{"formula": "densified a-SiO2", "case": "one H2 molecule", "xc": "transition-state theory on rev-vdW-DF2 on r2SCAN+rVV10 geometries", "remark": "not checked against measurements; the glass is a bond-switching model; uncertain by an order of magnitude or more; a real film may be far more permeable", "log10 of the permeability coefficient in mol/(m·s·Pa) at infinite dilution and 25 °C, median over 5 simulation cells": -28.1, "log10 of the permeability coefficient in mol/(m·s·Pa) at infinite dilution and 200 °C, median over 5 simulation cells": -22.5, "log10 of the permeability coefficient in mol/(m·s·Pa) at infinite dilution and 400 °C, median over 5 simulation cells": -19.7, "log10 of the permeability coefficient in mol/(m·s·Pa) at infinite dilution and 900 °C, median over 5 simulation cells": -16.8}
{"formula": "amorphous organosilicate dielectric (SiCOH) averaging 0.67 methyl groups per silicon atom (simulated as Si27C18O45H54)", "case": "one N2 molecule, at the bottleneck of one simulation cell, centered 1.83 Å from the nearest atom of the unperturbed glass, shortest guest–host contact N···H 2.52 Å", "xc": "transition-state theory on r2SCAN+rVV10", "remark": "not checked against measurements; the glass is a bond-switching model; one of the path's saddles is unconfirmed, so the barrier may be too low; the top is approximate, as no saddle converged; uncertain by an order of magnitude or more; a real film may be far more permeable", "log10 permeability coefficient (mol m⁻¹ s⁻¹ Pa⁻¹) for that cell at 25 °C, dilute gas": -18.9, "log10 permeability coefficient (mol m⁻¹ s⁻¹ Pa⁻¹) for that cell at 200 °C, dilute gas": -17.0, "log10 permeability coefficient (mol m⁻¹ s⁻¹ Pa⁻¹) for that cell at 400 °C, dilute gas": -16.0}